Q: What does r2SCAN+rVV10 give for FE ZrO2(111) (Pca2_1) between Si-terminated CoSi2(111) plates with no voltage across them (6-cation-plane slab, CoSi2 in the fluorite structure epitaxially strained to the slab, atomically abrupt contacts, no domain walls, zero of polarization at cubic fluorite) (remark: this method missed its lab check; includes any change in the interface's bonding)?
A: The switching-induced shift of the electron injection barrier (P away from minus toward the electrode) is -0.07 eV, the Φn(P away from electrode) − Φn(P toward electrode), scaled to a thick film is -0.07 eV and the effective screening length is -0.010 Å.